First-principles data

Al₃Sb₂As [Cmcm, #63], uniaxial ε_[001] = +2.4%, ε_⊥ = 0 by HSE -> calculated band gap 0.00 eV
GaAl₃P₂Sb₂ [Amm2, #38] by GGA-PBEsol -> mean electron effective mass 0.13 m_e
Cu₃TeSe₃Br [R3m, #160] by PET-OMat-S (machine-learned potential) -> volume 24.0 Å³/atom
CuSnSb₂ [I4̄2d, #122], pressure: 4.5 GPa by N12-SX -> density of states within about 0.2 eV of the Fermi level 0.425 states/eV per atom
AgIn₂AsS₂ [I4̄m2, #119] by optB88-vdW -> formation energy -0.43 eV/atom
SrCaHf2O6 [P4/mmm] by MS2 -> formation energy -3.47 eV/atom
Cu₂FeAlO₄ [P3̄1m, #162] by GAM (remark: doubtful: it includes the strain energy of another functional's geometry) -> energy relative to the P-3m1 order -89.89 meV/atom
SrZn3Ga [I4mm], +0.75% biaxial strain in the (110) plane by WC -> density of states within about 0.2 eV of the Fermi level 0.434 states/eV per atom, energy relative to the unstrained cell 0.894 meV/atom, mean in-plane stress, positive in tension 0.854 GPa
CrRuFe₂ [P4/mmm, #123], uniaxial ε_[110] = +2.4%, ε_⊥ = 0 by SevenNet-l3i5 (machine-learned potential) -> energy relative to the unstrained cell 8.388 meV/atom, uniaxial stress, positive in tension 9.053 GPa
Zr₂Ti₃Ge₄ [P2₁/c, #14] by OFR2 -> density of states within about 0.4 eV of the Fermi level 0.619 states/eV per atom
vacancy-ordered double perovskite Rb₂SeBr₆, uniaxial [111] strain of -2.4% by HSE (remark: doubtful) -> mean electron effective mass 0.41 m_e
TiCu5 [F-43m], +1.5% uniaxial strain along [110] by HISS -> volume 12.8 Å³/atom
LuCoNiAs₂ [P4/nmm, #129], fixed LaCoNiAs₂ cell by PBEsol+DMFT -> largest lasting moment of a d shell in the paramagnet 0.173 μB, largest instantaneous moment of a d shell 1.385 μB, mass enhancement of the quasiparticles 1.333
Cu2In3Au2 [C2/m] by GGA-PBEsol -> density of states within about 0.2 eV of the Fermi level 0.332 states/eV per atom
ScCr₂Ge₂ [I4/mmm, #139], biaxially strained by -1.5% in the (001) plane, cell otherwise fixed by HSEsol -> net magnetic moment 0.00 μB/atom
Cr₂WCo₅ [Cmmm, #65] by r²SCAN (remark: doubtful) -> density 10.35 g/cm³, mean distance to the nearest neighbour 2.478 Å, lattice constant a 7.295 Å, lattice constant b 7.525 Å, lattice constant c 3.405 Å, mean distance from the W site to its 12 nearest neighbours 2.589 Å
Rb4RuO4 [C2/m], on the lattice of Cs4RuO4 by GGA-PBEsol (remark: doubtful: the gap is so narrow that the bands may be inverted) -> mean electron effective mass 4.88 m_e
HfGe [P6₃/mmc, #194] by RPA@r2SCAN -> formation energy -0.50 eV/atom
Sr₃Ga₂As₄ [C2/m, #12] by PET-OMAD-S (machine-learned potential) -> formation energy -0.83 eV/atom
In₂SnGeGa₂Se₆ [Amm2, #38], biaxially strained by +2.25% in the (001) plane, cell otherwise fixed by r²SCAN (remark: doubtful) -> energy relative to the unstrained cell 10.27 meV/atom
CaSrP₂Te₃Se₃ [P1, #1] by PET-MAD-S 1.6+D3(BJ) (machine-learned potential) -> bulk modulus 25 GPa
Cu₂HgSiSeTe₃ [Cm, #8], +1% biaxial strain parallel to (100) by GGA-PBEsol -> density of states within about 0.2 eV of the Fermi level 0.029 states/eV per atom, energy relative to the unstrained cell 1.756 meV/atom, mean in-plane stress, positive in tension 1.120 GPa
Cs₂PdHg₂Cl₈ [C2/m, #12] by DD-r2SCANH -> calculated smallest direct gap 4.904 eV
Na2BePbP2 [P3m1], -2% biaxial strain in the (0001) plane by HSE -> calculated band gap 0.63 eV
BaPbSeTe [R3m, #160] by r²SCAN -> hole mass (harmonic mean over directions) 0.537 m_e
Cd2Hg3Se5 [I-4m2] by HSE (remark: doubtful: it includes the strain energy of another functional's geometry) -> formation energy -0.48 eV/atom
PbSnTe₂ [P4/mmm, #123] by GGA-PBEsol -> volume 32.3 Å³/atom
BaPb4S5 [Immm] by HSE -> calculated band gap 1.62 eV
Rb2Pb2AsP [R3m] by HSE -> formation energy -0.33 eV/atom
Y₂TiPd₆ [P6/mmm, #191] by mBEEF (remark: doubtful) -> net magnetic moment 0.15 μB/atom
CsKTeF₆ [P312, #149], [0001]–[112̄0] shear strain: +1.2% by PET-OMat-S+D3(BJ) (machine-learned potential) -> energy relative to the unstrained cell 0.046 meV/atom, shear stress 0.069 GPa
Ni₅AgCu₄In₂ [Cm, #8] by r²SCAN -> formation energy 0.06 eV/atom